Simulation summary

HSE run on IrAl5 (I4/mcm), neutral Ir self-interstitial (Ir_{i}), cell size N_atoms = 48 finished: density of states N(E) averaged over approximately EF ± 0.4 eV = 0.213 states/eV per atom
TM run on Ga6N2P3As (P3m1), neutral P vacancy (site 1 of 3), 36-atom cell (remark: doubtful) finished: total magnetic moment per cell = 1.056 Bohr magnetons
GGA-PBEsol run on LuCo3B2 (P6/mmm), neutral H interstitial, 36-atom cell finished: density of states N(E) averaged over approximately EF ± 0.4 eV = 0.606 states/eV per atom
GGA-PBEsol run on ScHfCu (I4mm), neutral Cu vacancy (V_{Cu}), 27-atom supercell, elemental reference states finished: defect formation enthalpy ΔHf = 1.0 eV
PET-OMat-S (machine-learned potential) run on MgZnLa2Sn2 (Immm) finished: bulk modulus = 52 GPa
r²SCAN run on Mn2AgAl3 (P4/mmm), neutral Al vacancy (V_{Al}) (next to 4 Al and 8 Mn), cell size N_atoms = 24 finished: avg. 1NN radial relaxation around the defect (+ outward, − inward) = -0.026 Å, maximum host-atom displacement Δr_max = 0.045 Å
r²SCAN run on Au2Al (I4_1/amd), (001) slab, film thickness 5.7 Å (remark: doubtful) finished: surface energy = 0.7 J/m2
GGA-PBEsol run on Mn4Al13Si4 (I-4m2), substitutional Cu on the Mn site (Cu_{Mn}), site fraction 1/8 finished: substitution energy E_sub = 1.8 eV
SevenNet-l3i5 (machine-learned potential) run on La6PAs5 (C2/m) (remark: without LO-TO splitting) finished: highest-frequency Γ mode without LO–TO splitting = 196 cm-1
PBEsol+D3(BJ) run on InGa2P3 (Pmn21), neutral Ga-on-P antisite (next to 1 Ga and 3 In), 24-atom cell (remark: doubtful) finished: total magnetic moment per cell = 0.181 Bohr magnetons, largest on-site spin moment = 0.019 Bohr magnetons
MACE-MPA-0 (machine-learned potential) run on Cs4Se2Te3S (P1) finished: ΔEf = -0.8 eV atom⁻¹
MACE-MPA-0 (machine-learned potential) run on V2MnCo9 (P4/mmm), neutral Mn on the Co site (Mn_{Co}) (site 1 of 4), 48-atom supercell, elemental reference states finished: defect formation enthalpy ΔHf = 0.2 eV